First-principles data

GGA-PBEsol gives a Si substitutional on Sn (SiSn) in monoclinic Ag$_{2}$Sn intermetallic (space group C2/m) (1 in 12) a substitution energy of 0.71 eV. GGA-PBEsol predicts that the (110) surface plane of cubic RuFeIrSi (ruthenium iron iridium silicide) (space group F$\bar{4}$3m) (6.2 Å film) has a density of states within about 0.2 eV of the Fermi level of 0.919 states/eV per atom, a spin polarisation near the Fermi level of -10.17 % and a largest spin moment on one atom of 3.065 μB. HSE06 gives the (101) surface plane of tetragonal Ti$_{4}$FeRh intermetallic (space group P4/mmm) (8.6 Å film) a computed band gap of 0.00 eV. GGA-PBEsol gives an Al substitutional on Ga (AlGa) in monoclinic Ca$_{6}$MgGa intermetallic (space group C2/m) (1 in 4) a substitution energy of 0.45 eV.